{"compound": "amorphous Ga-Zn-O with Ga:Zn = 2:1", "system": "Ga atom (bonded to 4 O; 3.98 Å from the defect) at an O vacancy holding one H (charge +1; as H on metal; the missing O was bonded to 2 Ga and 2 Zn; nearest metals Ga at 2.2 Å, Zn at 2.4 Å, Ga at 2.4 Å, Zn at 2.6 Å and Ga at 3.5 Å)", "method": "LAK on r2SCAN geometries", "remark": "such values missed their lab check; a learned potential made the glass; the sign means little, as η is near 1", "quadrupole coupling C_Q of ⁷¹Ga [MHz]": 18.1}
{"compound": "amorphous In-Ga-O with In:Ga = 1:5", "system": "Ga atom (bonded to 5 O; 3.92 Å from the defect) at an O vacancy (charge 0; the missing O was bonded to 1 In and 2 Ga; nearest metals In at 1.4 Å, Ga at 1.5 Å, Ga at 2.5 Å, In at 3.4 Å and Ga at 3.6 Å)", "method": "HSE06 on r2SCAN geometries", "remark": "such values missed their lab check; a learned potential made the glass", "quadrupole coupling C_Q of ⁷¹Ga [MHz]": 14.2}
{"compound": "amorphous Ga-Zn-O with Ga:Zn = 5:1", "system": "Ga atom (with a share of the trapped electrons; neighbours O at 1.90, 1.90 and 2.05 Å; nearest metal Ga at 2.55 Å; 1.69 Å from the defect) at an O vacancy (charge 0; the missing O was bonded to 3 Ga; nearest metals Ga at 1.5 Å, Ga at 1.7 Å, Ga at 2.9 Å, Ga at 3.0 Å and Zn at 3.5 Å)", "method": "HSE06 on r2SCAN geometries", "remark": "such values missed their lab check; a learned potential made the glass", "quadrupole coupling C_Q of ⁷¹Ga [MHz]": 26.4, "field-gradient asymmetry η": 0.86}
{"compound": "amorphous phase of In-Ga-Zn-O with 1:2:1 cation stoichiometry", "system": "Ga atom (bonded to 4 O at 1.84 to 1.93 Å), melt-quench model no. 6, without defects", "method": "r2SCAN with semicore states", "remark": "such values missed their lab check; a learned potential made the glass", "quadrupole coupling C_Q of ⁷¹Ga [MHz]": 24.3}
{"compound": "amorphous phase of In-Ga-Zn-O with 1:4:1 cation stoichiometry", "system": "Ga atom (bonded to 5 O; 2.83 Å from the defect) at interstitial H (charge -1; as a hydroxyl; nearest metals Zn at 2.4 Å, Ga at 2.4 Å, Ga at 2.4 Å, Ga at 2.5 Å and Ga at 2.7 Å)", "method": "HSE06 on r2SCAN geometries", "remark": "such values missed their lab check; a learned potential made the glass; metals trap two of the electrons, and in HSE06 such forms are almost never as stable as charge +1; includes a lasting rearrangement of the glass", "quadrupole coupling C_Q of ⁷¹Ga [MHz]": 12.5}
{"compound": "amorphous Ga-Zn-O with Ga:Zn = 1:1", "system": "Ga atom (bonded to 4 O; 3.78 Å from the defect) at an O vacancy holding one H (charge +1; as H on metal; the missing O was bonded to 2 Ga and 1 Zn; nearest metals Ga at 1.8 Å, Zn at 2.1 Å, Ga at 2.8 Å, Zn at 2.9 Å and Ga at 3.2 Å)", "method": "r2SCAN", "remark": "such values missed their lab check; a learned potential made the glass", "quadrupole coupling C_Q of ⁷¹Ga [MHz]": -6.1, "field-gradient asymmetry η": 0.61}
{"compound": "amorphous In-Ga-O with In:Ga = 1:2", "system": "Ga atom (bonded to 4 O at 1.83 to 1.88 Å), melt-quench model no. 4, without defects", "method": "LAK on r2SCAN geometries", "remark": "such values missed their lab check; a learned potential made the glass; the sign means little, as η is near 1", "quadrupole coupling C_Q of ⁷¹Ga [MHz]": 11.8}
{"compound": "amorphous form of Ga2O3", "system": "Ga atom (bonded to 4 O; 3.78 Å from the defect) at an O vacancy with one H 2.3 Å away (charge -1; as H on metal; the missing O was bonded to 3 Ga; the metals nearest to the vacant site are Ga at 1.0 Å, Ga at 1.7 Å, Ga at 3.0 Å, Ga at 3.5 Å and Ga at 3.6 Å)", "method": "r2SCAN", "remark": "such values missed their lab check; a learned potential made the glass; metals trap two of the electrons; includes a lasting rearrangement of the glass", "quadrupole coupling C_Q of ⁷¹Ga [MHz]": -27.9, "field-gradient asymmetry η": 0.77}
{"compound": "amorphous In-Ga-O with In:Ga = 2:1", "system": "Ga atom (bonded to 4 O; to 5 O without the defect; 2.12 Å from the defect) at an O vacancy (charge +2; the missing O was bonded to 1 In and 2 Ga; nearest metals Ga at 2.1 Å, In at 2.2 Å, Ga at 2.6 Å, Ga at 2.8 Å and In at 3.6 Å)", "method": "r2SCAN", "remark": "such values missed their lab check; a learned potential made the glass; includes a lasting rearrangement of the glass", "quadrupole coupling C_Q of ⁷¹Ga [MHz]": 36.5, "field-gradient asymmetry η": 0.42}
{"compound": "a-InGaZnO4 obtained at a quenching rate of 3 K ps⁻¹", "system": "Ga atom (bonded to 4 O; to 5 O without the defect; 2.32 Å from the defect) at an O vacancy (charge +2; the missing O was bonded to 2 In, 1 Ga and 1 Zn; nearest metals Zn at 2.3 Å, Ga at 2.3 Å, In at 2.4 Å, In at 2.4 Å and Zn at 3.7 Å)", "method": "LAK on r2SCAN geometries", "remark": "such values missed their lab check; a learned potential made the glass", "quadrupole coupling C_Q of ⁷¹Ga [MHz]": 27.2}
{"compound": "amorphous phase of In-Ga-Zn-O with 1:3:2 cation stoichiometry", "system": "Ga atom (bonded to 4 O at 1.83 to 2.02 Å), melt-quench model no. 8, without defects", "method": "r2SCAN with semicore states", "remark": "such values missed their lab check; a learned potential made the glass", "quadrupole coupling C_Q of ⁷¹Ga [MHz]": -23.7}
{"compound": "amorphous In-Ga-O with In:Ga = 1:1", "system": "Ga atom (bonded to 5 O; 3.47 Å from the defect) at an O vacancy holding one H (charge -1; as H on metal; the missing O was bonded to 2 In and 2 Ga; nearest metals Ga at 2.3 Å, In at 2.3 Å, Ga at 2.5 Å, In at 2.7 Å and Ga at 2.8 Å)", "method": "HSE06 on r2SCAN geometries", "remark": "such values missed their lab check; a learned potential made the glass; it may ionize in a larger cell; metals trap two of the electrons, and in HSE06 such forms are almost never as stable as charge +1", "quadrupole coupling C_Q of ⁷¹Ga [MHz]": -9.1}